Calculated properties

When As1 Cd2 P3 Si2 in C2, #5 is calculated with AMSET without the carriers' screening of phonons (r2SCAN's bands fitted to HSE06's, with spin-orbit coupling), the hole drift mobility μ computed using AMSET at a carrier density of 10¹⁹ cm⁻³ and 900 K is 16 cm²/(V s).